Calculated properties

Randomly placed Ti atoms on W sites in W (Im-3m) (12.0 per 100 lattice sites) was studied in DFT-PBEsol, where its density of states at the Fermi level equals 0.39 states/(eV atom).
Within DFT-HSE06, As on Ga's site next to Sn on Ga's site in zinc-blende GaAs (F-43m) (charge 0, spin 1/2, about Cs symmetry, nucleus: As with 4 Ga at 2.44 to 2.45 Å, 5.57 Å from the atom with the most spin, mean of 2 alike) (remark: the isotropic part lacks core polarization; in a test radical the isotropic part was over 25% off the all-electron value) is found to have a ⁷⁵As isotropic hyperfine coupling constant a$_{iso}$ of 52.1 MHz and an axial hyperfine interaction parameter b for ⁷⁵As (where A∥ = a + 2b) of 4.13 MHz.
Within harmonic transition-state theory on optB88-vdW//rev-vdW-DF2, the reaction Ru(PhEt)(chd)* → Ru(cyclo[CH2CHCHCHCHCH])(PhEt)* + H* on Ru(10-15) precovered with 11.8 H per nm² (1.69 nm² cell, PhEt: ethylbenzene, chd: 1,3-cyclohexadiene) (remark: the same calculation in rev-vdW-DF2 missed its lab check on clean surfaces' barriers; the barrier may be too low, as DFT didn't follow the whole path; any barrier to entering the layer is left out; may be too fast, as any rise to the separated fragments isn't counted) is found to have a log10 of the unblocked reaction probability per gas-surface encounter at 300 °C (no blocking by the layer) of 0.0.
AlH(CH$_{3}$)$_{2}$ on the Al/Rh-terminated (110) surface of RhAl at an initial Cl coverage of 5.9 atoms nm⁻² (slab area 1.01 × 10⁻¹⁴ cm² per cell) was studied in rev-vdW-DF2 (remark: this method missed its lab check on clean surfaces; a bond is so stretched that an adsorbate may be little more than its pieces; the layer rearranges into a higher form than its reference, and a lower one may exist; it may split as it lands), where its adsorbate binding energy (negative = attractive) equals -2.21 eV and its ΔΔE_ads vs. clean surface (positive = weaker binding) equals 0.22 eV.
An O atom (bonded to C, and to Al of the surface; O-C 1.17 Å, O-surface Al 2.05 Å; one of 2 alike) of intact adsorbed dicobalt hexacarbonyl tert-butylacetylene on bare (0001) surface of α-Al$_{2}$O$_{3}$ (at a coverage of 0.73/nm²) was studied in PBEsol ΔSCF on r2SCAN+rVV10 geometries (remark: not checked against measurements; a bond of the surface opens; less sure, as electrons probably drifted into a level that the hole pulls down), where its core-level O 1s binding-energy shift (relative to O bonded to C in gaseous CCTBA) equals 0.18 eV.
Within LC-ωPBE-D3(BJ)/SMD//B3LYP-D4, H$_{3}$PO$_{4}$-mediated Si–N bond breaking with H$_{3}$O⁺ participation in the Si(NHSiH$_{3}$)$_{2}$(NH$_{2}$)-NHSiH$_{3}$ cluster model of SiN_x in aqueous media (extra explicit H2O: 3, etchant: 1 mol/L, preassociated, mechanism: associative) (remark: this method missed its lab check) is found to have a Gibbs free energy of the product complex relative to the separated reactants at 25 °C of -80.2 kJ/mol.
Within r2SCAN+rVV10, rutile-phase TiO$_{2}$ containing 2 Al in place of Ti and 1 vacant O site per 8 formula units ((101) film with 50% of its lattice mismatch to SnO$_{2}$ taken up as strain, most stable arrangement identified, space group P1, axes as in ideal rutile) (remark: not checked against measurements; the film keeps a shear from its dopants' order) is found to have a cell parameter a of 4.618 Å, a b-axis lattice constant of 4.641 Å and a lattice constant c of 2.937 Å.
Within DFT-r2SCAN, a Ge dangling bond bonded to two Si atoms and one Ge atom near the interface between SiO$_{2}$ and fully relaxed Si$_{0.5}$Ge$_{0.5}$(001) (0.5 Å into the Si0.5Ge0.5 from interface 2, total charge 0, reaction: Ge-H → bare Ge + H in a nearby bond) (remark: one path at one site in one model; the products have a lower arrangement; the same calculation in HSE06 missed its lab check) is found to have a reaction energy, ΔE of 1.89 eV.
An O atom (neighbours In at 2.08 Å (which has 5 O), In at 2.11 Å (4 O), In at 2.15 Å (5 O); 2.4 Å from the defect) at an O vacancy (charge 0; the missing O was bonded to 4 In; nearest metals In at 1.7 Å, In at 2.1 Å, In at 2.2 Å, In at 2.4 Å and Ga at 3.4 Å) in In-Ga-Zn oxide (amorphous, 3:1:2 metal atomic ratio) (1 eV broadening applied, energy calibrant: measured ZnO peak) was studied in r2SCAN with half a core hole (remark: such values missed their lab check; a learned potential made the glass; includes a lasting rearrangement of the glass), where its leading-edge position of the O K-edge XAS at σ$_{abs}$ = 0.25 Mb equals 530.35 eV, its center of mass of the O K-edge XAS spectrum between 528 and 548 eV equals 538.14 eV, its energy of the 1st of 4 peaks in the oxygen K-edge X-ray absorption spectrum equals 533.0 eV, its O K-edge photoabsorption peak location (no. 2 of 4) equals 534.2 eV, its energy of the 3rd of 4 absorption maxima at the oxygen K edge equals 538.8 eV and its O K-edge NEXAFS peak position (4th of 4) equals 544.0 eV.
Within binary-encounter-Bethe (BEB) theory on Hartree-Fock orbitals with an ωB97M-V threshold, gaseous Se(SiMe3) (name: (trimethylsilyl)selenium) (remark: this method missed its lab check) is found to have a maximum total ionisation cross section by electron impact of 15.9 Å².
Within HISS, V_O defect in the interface region of GeO$_{2}$ on Ge(001) (0.6 Å into the amorphous GeO2 from interface 1, total charge 0, reaction: among the atoms of Ge-Ge + NH3, a step that breaks N-H and forms Ge-H) (remark: one path at one site in one model; an end point may not be fully relaxed; the path dips below its start; not checked against measurements) is found to have a reaction energy, ΔE of -0.12 eV.
Within PBEsol on HSE06 geometries, an O vacancy with added N (charge +1; 0.1 Å into the amorphous In3GaZn2O8 from the interface; nearest its centre are N at 0.0 Å, O at 1.5 Å and Al at 1.9 Å) in a stack of amorphous Al$_{2}$O$_{3}$/amorphous In$_{3}$GaZn$_{2}$O$_{8}$ heterostructure (remark: atoms' shifts narrowly missed their lab check; one small model of the interface) is found to have a defect-induced initial-state O 1s core-level shift for one atom 3.4 Å from the defect center of 0.24 eV, a defect-induced initial-state O 1s core-level shift for one atom 3.8 Å from the defect center of 0.13 eV and a defect-induced initial-state O 1s core-level shift for one atom 3.9 Å from the defect center of 0.16 eV.
An In-site vacancy next to the H interstitial (V$_{\mathrm{In}}$–H$_{\mathrm{i}}$) in GaInO$_{4}$Zn (P2/m) (cations ordered, In site, first shell of 6 O with mean distance 2.19 Å, m$_{tot}$ = 1 μB at q = -1 and 0 μB at q = -2) was studied in DFT-r2SCAN, where its configuration-coordinate difference ΔQ between the q = -1 and q = -2 equilibrium geometries equals 1.54 amu^½ Å and its peak atomic displacement for the -1/-2 charge-state pair equals 0.09 Å.
The band of the symmetric Mo-Cl stretch of Cl bonded to Mo (one mode per cell) at the reacting site after the step O-H* + MoCl5 → O-MoCl4* + HCl on SiO$_{2}$(101) (α-cristobalite, 4.9 single silanols/nm²) (computational cell 1.6 nm² in area) was studied in DFT-PBEsol (remark: not checked against measurements; the product may have lower forms; less sure, as it couples to atoms that were held), where its absolute IR intensity A per cell (E-field perpendicular to the surface) equals 21 km/mol.
Within r2SCAN+rVV10, the band of the scissor of NH2 bonded to Hf (one mode per cell) at the reacting site before the step N-Hf(NH2)(NEtMe)2* + NH3 → N-Hf(NH2)2(NEtMe)* + HNEtMe (earlier: Hf(NEtMe)4 binds at N-H and loses NEtMe as HNEtMe, then NH3 replaces the grafted group's NEtMe with NH2, releasing HNEtMe) on (0001)-oriented β-Si$_{3}$N$_{4}$ with 6.0 NH$_{2}$ and 6.0 NH surface species per nm² (computational cell 1.5 nm² in area) (remark: such values missed their lab check in r2SCAN+rVV10) is found to have a harmonic frequency of 1549 1/cm and a harmonic frequency of the deuterated isotopologue (D replacing H) of 1149 1/cm.
Within r2SCAN+rVV10 on rescaled rev-vdW-DF2 geometries, inward hopping of H atoms at the stepped (321) facet of Mo (θ_H = 10.8 nm⁻² (6 atoms/cell), least-bound atom, IS: lowest subsurface minimum at depth ≤ 2.15 Å, FS: lowest minimum at depth 2.15–4.3 Å, rest of the adlayer still adsorbed) (remark: not checked against measurements; not the effective barrier, as the route passes a lower minimum that would trap the atom) is found to have an E$_{TS}$ − E$_{IS}$ without zero-point energy of 0.51 eV.
Within LAK on r2SCAN geometries, a Zn atom (bonded to 4 O at 1.90 to 2.17 Å) in amorphous Ga-Zn oxide (Ga:Zn = 1:2) (defect-free, quenched sample 5) (remark: such values missed their lab check; a learned potential made the glass) is found to have a ⁶⁷Zn quadrupole coupling constant (C_Q) of -28.5 MHz.
Within DD-r2SCAN, Ti on Hf's site next to interstitial H in monoclinic HfO2 (P21/c) (net spin 0 μB at charge -1 and 1 μB at charge -2, in a metastable form at charge -2) (remark: one charge is never the lowest (negative U); the pair isn't bound at some charges; the host also self-traps holes; such values missed their lab check) is found to have an emission linewidth at 0 K for hole capture by the -2 charge state of 0.52 eV.
Within ωB97X-D3(BJ), gaseous La(OEt)3⁺ (doublet, cation of: triethoxolanthanum) is found to have a Hirshfeld charge on La of 1.14 e, a least positive Hirshfeld charge on one ethoxo ligand of -0.23 e, a most positive Hirshfeld charge on one ethoxo ligand of 0.31 e, a Hirshfeld spin population on the La atom of 0.01, a lowest Hirshfeld spin population on one ethoxo ligand of 0.01 and a highest Hirshfeld spin population on one ethoxo ligand of 0.97.
Within DFT-PBEsol, the 8-formula-unit SrTiO$_{3}$ perovskite supercell with 1 Na substituted for Sr and 1 Nb for Ti (one quasirandom supercell, unstressed, monoclinic Cm, pseudocubic a ≤ b ≤ c, single domain at T = 0 K under constant strain) (remark: the same calculation in r2SCAN+rVV10 missed its lab check; a very soft mode makes the permittivity uncertain along one axis; the cell is polar, so this may be a frozen ferroelectric's response; omits the quantum motion that keeps real SrTiO3 non-polar) is found to have a minimum eigenvalue of the total (electronic + ionic) dielectric tensor of 82.2, an intermediate principal component of the diagonalized static dielectric tensor of 122 and an ε$_{static}$ (largest eigenvalue) of 209.
The reaction Hf(NMe2)4 → Hf(NMe2)3* + NMe2* (dissociative adsorption) on bare rutile SnO2(110) (1.29 nm² cell) was studied in r2SCAN+rVV10 (remark: charge probably enters the slab's conduction band, so it's sensitive to the k-mesh and method; its electronic state is in doubt; sensitive to the slab's thickness; the saddle covers only a later part of the step), where its d(Hf–O) at the TS (bond formed) equals 2.10 Å, its d(N–Sn) at the TS (bond formed) equals 2.17 Å, its R(Hf-N) in the transition-state geometry, bond broken equals 3.98 Å and its lower-bound estimate of the transition structure's imaginary frequency equals 900 1/cm.
Within optB88-vdW//rev-vdW-DF2, the elementary step SiH$_{2}$F$_{2}$* → SiH$_{2}$F* + F* at the Si/Ti-terminated (0001) surface of Ti$_{5}$Si$_{3}$ (remark: the same calculation in rev-vdW-DF2 missed its lab check; the program warned about an electronic state; the barrier may be too low, as DFT didn't follow the whole path) is found to have an intrinsic activation energy of the surface step, from the adsorbed reactant of 0.29 eV and an E$_{TS}$ relative to the gas-phase reactant of -1.98 eV.
Within LAK on r2SCAN geometries, an H atom (of a hydroxyl; nearest O at 0.999 and 1.65 Å; its O has Ga at 1.89 Å (which has 4 O), Ga at 2.15 Å (5 O)) at interstitial H (charge +1; as a hydroxyl; nearest metals Ga at 2.4 Å, Zn at 2.6 Å, Zn at 2.6 Å, Ga at 2.6 Å and Zn at 2.7 Å) in amorphous oxide of Ga and Zn in the atomic ratio 1:1 (remark: such values missed their lab check, which had only other elements; a learned potential made the glass) is found to have a ²H quadrupolar coupling constant (C_Q) of 0.192 MHz and a η (EFG) of 0.13.
gaseous SnMe3(CF3) (name: trimethyl(trifluoromethyl)tin) was studied in binary-encounter-Bethe (BEB) theory on Hartree-Fock orbitals with an ωB97M-V threshold (remark: this method missed its lab check), where its maximum total ionisation cross section by electron impact equals 16.0 Å².
Within optB88-vdW//rev-vdW-DF2, *SiHI$_{3}$ → *SiI$_{3}$ + *H on Mo$_{5}$Si$_{3}$(110) (Si-terminated) (remark: the same calculation in rev-vdW-DF2 missed its lab check; it probably has a faster way to split; DFT didn't follow the whole path) is found to have an intrinsic activation energy of the surface step, from the adsorbed reactant of 0.31 eV and an E$_{TS}$ relative to the gas-phase reactant of -0.61 eV.
Within rev-vdW-DF2, an adatom of F on free-standing monolayer WS2 (2H) under 4% biaxial tension (remark: such values missed their lab check) is found to have a (0/+1) CTL above the VBM of 0.16 eV, a (0/+1) CTL below the CBM of 0.85 eV, a Fermi-level position of the +1/0 charge-state transition, with the vacuum level as zero of -5.58 eV, a (−1/0) CTL above the VBM of 0.66 eV, a (−1/0) CTL below the CBM of 0.35 eV and a Fermi-level position of the 0/-1 charge-state transition, with the vacuum level as zero of -5.08 eV.
RhF$_{6}$ adsorbed on Rh(111) already carrying 9.9 F adatoms per square nanometre (slab area 1.01 × 10⁻¹⁴ cm² per cell) was studied in r2SCAN+rVV10//rev-vdW-DF2 (remark: the same calculation in rev-vdW-DF2 missed its lab check on clean surfaces; the energy of spin polarization is rev-vdW-DF2's; the slab's lower magnetic state isn't used; may be off by tenths of an eV, from the treatment of spin), where its ΔΔE_ads vs. clean surface (positive = weaker binding) equals 1.66 eV.
Within LAK ΔSCF on r2SCAN geometries, an O atom (of a hydroxyl; neighbours Ga at 1.88 Å (which has 3 O), Ga at 1.96 Å (5 O); H at 0.987 Å; 0.99 Å from the defect) at interstitial H (charge -1; as a hydroxyl; nearest metals Zn at 2.4 Å, Ga at 2.5 Å, Ga at 2.5 Å, Ga at 2.6 Å and Zn at 3.3 Å) in In-Ga-Zn oxide (amorphous, 2:1:3 metal atomic ratio) (remark: a learned potential made the glass; metals trap two of the electrons, and in HSE06 such forms are almost never as stable as charge +1; includes a lasting rearrangement of the glass; without the cell's charged background, about 0.2 eV higher per unit of positive charge) is found to have an O 1s binding energy relative to the average for oxygen in the defect-free film of 0.81 eV.
Within rev-vdW-DF2, an ordered monolayer of the amine C4H11N (R-NH2 → RNH2*, R = butyl) on bare tetragonal SrTiO3(001), SrO-ended (3.3 molecules per square nanometre, with 1 in the computational cell) (remark: this kind of calculation missed its lab check; such tilts were far too large) is found to have a chain tilt θ$_{t}$ away from the perpendicular to the surface of 93 degrees.
Within HSE06 on r2SCAN geometries, an In atom (bonded to 6 O; 2.60 Å from the defect) at interstitial H (charge +1; as a hydroxyl; nearest metals Zn at 2.4 Å, Zn at 2.4 Å, Zn at 2.6 Å, In at 2.6 Å and In at 2.9 Å) in amorphous oxide of In and Zn in the atomic ratio 1:3 (remark: such values missed their lab check, which had only other elements; a learned potential made the glass) is found to have a ¹¹⁵In C_Q of -174 MHz.
Substitutional Cd on the In site next to a P-on-In antisite (CdIn–PIn) in InP (charge -1, atom: P with 3 P at 2.21 to 2.26 Å, part of the defect) was studied in PBEsol ΔSCF on r2SCAN geometries (remark: such values missed their lab check, which had only other elements; one k-point can split like atoms by about 0.3 eV), where its P 2p core-level binding energy shift from the defect-free crystal equals 1.20 eV.
Within r2SCAN on HSE06 geometries, substitutional Sc on the Ga site next to a Ga-site vacancy (ScGa–VGa) in GaN (charge 0, spin 3/2, about Cs symmetry, nucleus: N with 3 Ga at 1.94 to 1.95 Å, 3.61 Å from the atom with the most spin) is found to have an e²Qq/h (¹⁴N) of 3.53 MHz and a net spin within the atom's Voronoi cell of 0.771 electrons.